[DFT-r2SCAN] orthorhombic Y₄TeS₂ (Cmcm): volume = 25 Å³ per atom